Simulation summary

CoAg2CuSn4 intermetallic (space group P3m1) / r2SCAN+rVV10 / density of states within about 0.2 eV of the Fermi level 0.390 states/eV per atom
TiCo intermetallic (space group Pm-3m), uniaxially strained by -3.6% along [111], zero transverse strain / WC / density of states within about 0.2 eV of the Fermi level 1.169 states/eV per atom / mean Fermi velocity 3.280 10⁵ m/s / spin polarisation near the Fermi level 5.36 % / uniaxial stress, positive in tension -11.30 GPa
vanadium nickel silicide (VNi6Si) (space group P4/mmm), under uniaxial strain of -0.8% in the [100] direction / PBEsol / density of states within about 0.2 eV of the Fermi level 0.766 states/eV per atom / energy relative to the unstrained cell 0.463 meV/atom / uniaxial stress, positive in tension -1.653 GPa
P (space group Im-3m) / rev-vdW-DF2 / density of states within about 0.2 eV of the Fermi level 0.482 states/eV per atom / mean Fermi velocity 15.60 10⁵ m/s / energy relative to the R-3m structure 632.5 meV/atom
titanium tantalum silicide (Ti3Ta3Si4) (space group Amm2) / LAK / density of states within about 0.2 eV of the Fermi level 0.305 states/eV per atom
TaFe6Zn intermetallic (space group P4/mmm) / PBEsol / density of states within about 0.2 eV of the Fermi level 0.797 states/eV per atom / spin polarisation near the Fermi level -21.70 % / largest spin moment on one atom 2.170 μB / magnetocrystalline anisotropy (positive for an easy axis) 0.032 meV/atom / magnetocrystalline anisotropy per volume (positive for an easy axis) 0.426 MJ/m³ / orbital moment of the most magnetic element 0.065 μB
ScCoCuSn intermetallic (space group F-43m) / PBEsol / density of states within about 0.2 eV of the Fermi level 0.736 states/eV per atom / mean Fermi velocity 3.304 10⁵ m/s / shear modulus (Hill average) 51.60 GPa / Young's modulus (Hill average) 137.6 GPa / elastic constant C11 176.8 GPa / elastic constant C12 117.5 GPa
NbMo3Co3 (space group P-6m2), -1.5% uniaxial strain along [11-20] / HSEsol / density of states within about 0.2 eV of the Fermi level 0.605 states/eV per atom